Simulation summary

## Ir(111)-(2×2)-O (θ = 1/4, fcc sites), surface Ir atom (bonded to H and 12 Ir; 3.5 Å below the adsorbate-free surface's top heavy atom) beside reacted Ta(NMe2)5 (split into C10H28N5Ta (on Ir and O) and 2 × H (on Ir)), surface coverage 0.98 nm⁻²
r2SCAN ΔSCF on r2SCAN+rVV10 geometries results
remark: its lab check passed, but had no case like this; other products may be lower
Ir 4f7/2 binding energy (referenced to the Fermi level, calibrated to one measured line): 60.78 eV
Ir 4f7/2 chemical shift referenced to the substrate's own Ir 4f7/2 line: -0.03 eV
Ir 4f7/2 initial-state shift vs. the substrate line: -0.05 eV
final-state contribution to the Ir 4f7/2 core-level shift relative to the substrate peak: 0.02 eV